Ag2PdPbO4 (I-4m2)
functional: DFT (PBEsol)
cell volume per atom: 13.4 Å³ per atom

ordered InSb0.25P0.75 (P-43m)
functional: DFT (r2SCAN)
computed band gap E_g: 0.34 eV

Mn4GeS8 (F-43m)
functional: DFT (PBE)
density: 4.285 g cm⁻³
mean nearest-neighbour distance: 2.239 Å
unit cell dimension a: 9.476 Å
⟨d⟩ from the Mn site to its 9 NNs: 2.491 Å

platinum monogermanide (F-43m), at p = 4 GPa
functional: revPBE+SOC
computed band gap E_g: 0.00 eV
observed: PtGe (B31, Pnma) at ambient pressure: band gap = 0 eV (a metal, no gap)

W2MoGeSi5 (Cm), +3% uniaxial strain along [001], other dimensions held
functional: DFT (PBE)
mean nearest-neighbour distance: 2.620 Å
shortest Ge–neighbor distance in the first coordination shell: 2.615 Å
d_max from Ge to its first coordination shell: 2.728 Å

CdAl2GeO6 (R3)
functional: DFT (PBE)
unit cell dimension a: 5.083 Å
unit cell dimension c: 13.45 Å
density: 5.546 g cm⁻³
mean nearest-neighbour distance: 1.920 Å
shortest Ge–neighbor distance in the first coordination shell: 1.902 Å
d_max from Ge to its first coordination shell: 2.026 Å

FePtPd6 (P4/mmm)
functional: RPBE
magnetic moment: 0.65 μ_B/atom

Pd4Al3Si (R3)
functional: DFT (r2SCAN)
formation energy per atom: -0.83 eV per atom

TaZrSi2 (R-3m), +2% biaxial strain in the (0001) plane
functional: WC
cell volume per atom: 18.0 Å³ per atom

ZrTaCSi (R3m)
functional: SevenNet-0 (machine-learned potential)
polycrystalline shear modulus in the Voigt-Reuss-Hill approximation: 67.17 GPa
E_VRH: 177.7 GPa
elastic stiffness c11: 248.7 GPa
elastic stiffness c12: 109.5 GPa
elastic stiffness c13: 135.6 GPa
elastic stiffness c33: 249.2 GPa

wurtzite boron nitride, +1.5% (0001) biaxial strain
functional: DFT (r2SCAN)
computed band gap E_g: 5.82 eV
observed: unstrained BN (hexagonal, P63/mmc): band gap = 5.95 eV

HfZr2V2N5 (R-3m), +4.5% (11-20) biaxial strain
functional: DFT (PBEsol)
unit cell dimension c: 38.78 Å
density: 8.030 g cm⁻³
mean nearest-neighbour distance: 2.172 Å
shortest V–neighbor distance in the first coordination shell: 2.093 Å
d_max from V to its first coordination shell: 2.315 Å
ε_zz (z normal to the (11-20) plane): -2.920 %

ordered W0.75Mo0.25Se2 (Pmm2), +3% uniaxial deformation along [010]
functional: PBE+D3(BJ)
cell volume per atom: 20.4 Å³ per atom

SnPb4Si (P3m1)
functional: DFT (r2SCAN)
computed band gap E_g: 0.00 eV

LaGaPb (P63/mmc)
functional: MACE-MPA-0 (machine-learned potential)
cell volume per atom: 28.6 Å³ per atom

KAlGeO4 (P31c)
functional: rSCAN
remark: doubtful
orientationally averaged effective hole mass (harmonic average): 2.230 mₑ